Calculated properties

Q: What does HSE06 give for a (010) film of Ag2AlF5 (about 14 Å thick (on the ordered crystal's own axes), with Br for the outermost F)?
A: The calculated smallest direct gap is 1.821 eV.

Q: What does PBEsol give for a (100) film of KLiS (about 13 Å thick)?
A: The calculated smallest direct gap is 2.635 eV.

Task: estimate the PBEsol result for the (11-20) surface of Rb2LiIrH6 in P-3m1 (5.9 Å film).
Answer: calculated smallest direct gap 2.462 eV

Task: estimate the HSEsol result for a sheet of Hf2S4Se2Zr in C2 (2 layers).
Answer: calculated smallest direct gap 2.162 eV

Task: estimate the SOGGA result for a (11-20)-oriented surface of ordered Cd0.5Hg0.5O in R-3m (5.2 Å film).
Answer: calculated smallest direct gap 0.997 eV

Q: What does HSE06 give for a (11-20)-oriented surface of AuCaP in P63/mmc (8.5 Å film)?
A: The calculated smallest direct gap is 1.518 eV.

Q: What does HSE12s give for Ca5MgS6 in C2/m?
A: The calculated smallest direct gap is 4.266 eV.

Q: What does GAM give for a (010)-oriented surface of Pb6Se5Te in C2/m (19.6 Å film)?
A: The calculated smallest direct gap is 0.406 eV.

Q: What does HSE06 give for MgCd3S2Te2 in Cm?
A: The calculated smallest direct gap is 1.718 eV.

Q: What does r2SCAN+D3(BJ) give for a sheet of ordered InSe0.5S0.5 in Pmn21 (3 layers)?
A: The calculated smallest direct gap is 1.439 eV.

Task: estimate the r2SCAN+SOC result for a (11-20)-oriented surface of As2YbZn2 in P-3m1 (4.1 Å film).
Answer: calculated smallest direct gap 0.352 eV

Task: estimate the HSEsol result for a (10-10)-oriented surface of Al3AsSb2 in P63mc (7.3 Å film).
Answer: calculated smallest direct gap 1.474 eV

Task: estimate the PBEsol result for the (100) surface of K2LaReN4 in I-4 (6.1 Å film).
Answer: calculated smallest direct gap 2.076 eV

Q: What does HSE12 give for LuNaSe2 in R-3m?
A: The calculated smallest direct gap is 4.273 eV.

Task: estimate the rev-vdW-DF2 result for a (100)-oriented surface of Ag2SSnTe2 in Cmc21 (19.9 Å film).
Answer: calculated smallest direct gap 0.232 eV

Q: What does mBEEF give for a (11-20)-oriented surface of BaO3Pd in P63mc (11.3 Å film)?
A: The calculated smallest direct gap is 1.859 eV.

Task: estimate the GW (G0W0 from r2SCAN) result for the (010) surface of RbHS in P21/m (5.0 Å film) (remark: doubtful).
Answer: calculated smallest direct gap 6.324 eV

Q: What does HSEsol give for a sheet of HfSSe in P21/m (2 layers)?
A: The calculated smallest direct gap is 1.399 eV.

Task: estimate the HISS result for Ag2RaSe4Sn in I222.
Answer: calculated smallest direct gap 1.867 eV and hole mass (harmonic mean over directions) 0.398 m_e

Q: What does HSE06+D3 give for a sheet of ordered MoS0.5Se1.5 in Pmc21 (1 layer)?
A: The calculated smallest direct gap is 2.097 eV.

Q: What does HSE06 give for a sheet of Ge2Bi2Se5 in P-3m1 (1 layer)?
A: The calculated smallest direct gap is 1.136 eV.

Task: estimate the HSE12s result for a sheet of I2S2Ti in C2/m (1 layer).
Answer: calculated smallest direct gap 1.919 eV

Q: What does HISS give for a (100)-oriented surface of Be3O4Zn in I-42m (8.0 Å film)?
A: The calculated smallest direct gap is 2.673 eV.

Task: estimate the HISS result for a sheet of In2Te5 in C2/m (4 layers).
Answer: calculated smallest direct gap 1.922 eV

Q: What does HSE12s give for a (010)-oriented surface of α-O2Pb in Pbcn (14.8 Å film)?
A: The calculated smallest direct gap is 1.249 eV.

Q: What does HISS give for F6TiZn in R-3?
A: The calculated smallest direct gap is 7.568 eV.

Task: estimate the PBEsol result for a (11-20)-oriented surface of Cd2CsNaSb2 in P-3m1 (9.7 Å film).
Answer: calculated smallest direct gap 0.601 eV

Q: What does N12 give for the (010) surface of Cs2AgVS4 in Fddd (17.4 Å film)?
A: The calculated smallest direct gap is 0.969 eV.

Q: What does HSE06 give for a (010)-oriented surface of NbO4Y in P2/c (5.4 Å film)?
A: The calculated smallest direct gap is 5.521 eV.
When bulk NbO4Y (C2/c) is measured, the band gap is 4.1 eV.

Q: What does HSE06 give for a (11-20)-oriented surface of Hg3MgSeTe3 in R3m (6.8 Å film)?
A: The calculated smallest direct gap is 1.685 eV.

Task: estimate the PBEsol result for a (11-20) film of CF2Y2 (about 7 Å thick (on the ordered crystal's own axes), with Sc for the outermost Y).
Answer: calculated smallest direct gap 1.803 eV

Q: What does LDA give for a sheet of BrHIY in P-3m1 (1 layer)?
A: The calculated smallest direct gap is 3.356 eV.